DFT results

Compound	Space group	Functional	Result
monoclinic Ti4RuS8	C2/m	r2SCAN meta-GGA	shear modulus G 58.4 GPa; Young modulus 143 GPa; Poisson's ratio 0.22; calculated density 3.99 g/cm³; incompressibility K 85.0 GPa; universal anisotropy index A^U 0.09
tetragonal MoPt3Zn2	P4/mmm	r2SCAN meta-GGA	reflectivity at 450 nm 58 %; reflectivity at 550 nm 64 %; reflectivity at 633 nm 61 %; reflectivity at 650 nm 61 %
orthorhombic ZnGa4Al5	Pmmm	r2SCAN meta-GGA	3d orbital population per Zn atom (occupied states) 9.9; Zn 3d-band center vs. EF (occupied states) -7.98 eV; 4s orbital population per Ga atom (occupied states) 1.2; Ga 4s-band center vs. EF (occupied states) -5.67 eV; 4p orbital population per Ga atom (occupied states) 2.0; Ga 4p-band center vs. EF (occupied states) -4.58 eV
monoclinic C7H4N2O2Se	P21	r²SCAN+rVV10	distance to the convex hull 513 meV atom⁻¹; cohesive energy 5.00 eV per atom; calculated density 2.04 g/cm³
monoclinic LaPd8P2	C2/m	r2SCAN meta-GGA	average partial charge on lanthanum by Bader partitioning 1.69 e; average partial charge on palladium by Bader partitioning -0.20 e; average partial charge on phosphorus by Bader partitioning -0.03 e
rhombohedral CoIn2GeO6	R3	HSE06 hybrid DFT	calculated E_gap 2.57 eV
CaTiTeO6	P312	r²SCAN shifted to the HSE06 gap	index of refraction at 589 nm for light polarized perpendicular to the c-axis 2.04; c-axis refractive index at 589 nm 1.89
tetragonal Hf2MnRu	P4/mmm	r2SCAN meta-GGA	real part ε1 of the complex permittivity for 633 nm light 2.6; dielectric loss factor ε″ at 633 nm wavelength 16